ordered Ba<sub>0.5</sub>Ca<sub>0.5</sub>F<sub>2</sub> in P4/mmm, +1% (001) biaxial strain by PBE → energy relative to the unstrained cell 0.944 meV/atom, mean in-plane stress, positive in tension 1.115 GPa
demicheleite-(Cl) (bismuth thiochloride), +1.5% [001] uniaxial strain by PBE+D3(BJ) → energy relative to the unstrained cell 0.165 meV/atom, uniaxial stress, positive in tension 0.175 GPa
Co<sub>2</sub>CuRu in Cm, -3% (100) biaxial strain by SevenNet-0 (machine-learned potential) → energy relative to the unstrained cell 22.06 meV/atom, mean in-plane stress, positive in tension -10.57 GPa
Br<sub>4</sub>CsKPd in Pmmm, sheared by +6.75% between the [100] and [010] axes by PET-OMat-S (machine-learned potential) → energy relative to the unstrained cell 2.016 meV/atom, shear stress 0.235 GPa